Y-Au-In compound YAu₂In (Fm3̄m, cubic), on the lattice of ZrAu2In / HSE06 (remark: doubtful) / mean carrier speed at the Fermi energy: 9.936 10⁵ m/s
Cd-Ga compound CdGa (P6̄m2, hexagonal), on the lattice of MgGa / v2-sregTM (remark: doubtful) / mean carrier speed at the Fermi energy: 12.81 10⁵ m/s
AgAl3 (Pmmm) / SCAN (remark: doubtful) / mean carrier speed at the Fermi energy: 11.78 10⁵ m/s
Ir-Pt compound IrPt (P4/mmm, tetragonal) / optB86b-vdW (remark: doubtful) / mean carrier speed at the Fermi energy: 4.110 10⁵ m/s
L12 Pd₃Ti (Pm3̄m, cubic), +0.75% biaxial strain in the (111) plane / HSE06 / mean carrier speed at the Fermi energy: 3.104 10⁵ m/s / E(ε) − E(0): 1.995 meV/atom / mean in-plane stress (negative in compression): 2.819 GPa
ZrPd (P4/nmm) / PBEsol (remark: doubtful) / mean carrier speed at the Fermi energy: 3.056 10⁵ m/s
Mg-Sc-Zn compound Mg₂ScZn (P4mm, tetragonal) / WC (remark: doubtful) / mean carrier speed at the Fermi energy: 3.873 10⁵ m/s
Mg-Cu-Zn compound MgCu₂Zn (P4/mmm, tetragonal) / WC (remark: doubtful) / mean carrier speed at the Fermi energy: 11.67 10⁵ m/s
trigonal BaSi₂ (P3̄m1, trigonal), at 2 GPa / MS2 (remark: doubtful) / mean carrier speed at the Fermi energy: 5.750 10⁵ m/s
BaAlZn2 (Fm-3m) / MN15-L / mean carrier speed at the Fermi energy: 8.541 10⁵ m/s
SrZrPt2 (P4/mmm) / HSE06 (remark: doubtful) / mean carrier speed at the Fermi energy: 5.332 10⁵ m/s
YZrInGa (P4mm), on the lattice of ScZrInGa / r2SCAN (remark: doubtful) / mean carrier speed at the Fermi energy: 3.340 10⁵ m/s
hcp Rh, at 12 GPa / LDA (remark: doubtful) / mean carrier speed at the Fermi energy: 4.251 10⁵ m/s
Y-Ga compound YGa (Cmcm, orthorhombic) / optB88-vdW (remark: doubtful) / mean carrier speed at the Fermi energy: 2.656 10⁵ m/s
aluminum bismuth selenide Al₂BiSe (R3̄m, rhombohedral) / PBEsol (remark: doubtful) / mean carrier speed at the Fermi energy: 9.346 10⁵ m/s
Pt2InGa (P4/mmm) / vdW-DF-cx (remark: doubtful) / mean carrier speed at the Fermi energy: 7.136 10⁵ m/s
Ir-Pt compound IrPt₃ (Pm3̄m, cubic) / HSE06 (remark: doubtful) / mean carrier speed at the Fermi energy: 4.235 10⁵ m/s
SrSbAs (P3m1, trigonal) / PBEsol (remark: doubtful) / mean carrier speed at the Fermi energy: 6.194 10⁵ m/s / c-axis unscreened plasma energy: 0.999 eV / c-axis resistivity scaling figure of merit (ρ0λ): 275.9 10⁻¹⁶ Ω m²
lithium gallium germanide LiGa₂Ge (P4/mmm, tetragonal) / PBEsol (remark: doubtful) / mean carrier speed at the Fermi energy: 12.66 10⁵ m/s
La2AgMg (Amm2) / MS-PBEl / mean carrier speed at the Fermi energy: 3.093 10⁵ m/s
Nb-Ga compound NbGa (Cmcm, orthorhombic), -1% biaxial strain in the (010) plane / TM / mean carrier speed at the Fermi energy: 4.656 10⁵ m/s / E(ε) − E(0): 4.298 meV/atom / mean in-plane stress (negative in compression): -3.925 GPa
W-Mo-Rh compound WMoRh₂ (Cmmm, orthorhombic) / MS2 (remark: doubtful) / mean carrier speed at the Fermi energy: 6.328 10⁵ m/s
Ta-Nb-Al compound TaNb₂Al (P4/mmm, tetragonal) / HSE06 (remark: doubtful) / mean carrier speed at the Fermi energy: 4.212 10⁵ m/s
Ag-Sn compound AgSn₂ (Fm3̄m, cubic), -1.6% biaxial strain in the (111) plane / r2SCAN (remark: doubtful) / mean carrier speed at the Fermi energy: 10.99 10⁵ m/s / E(ε) − E(0): -3.103 meV/atom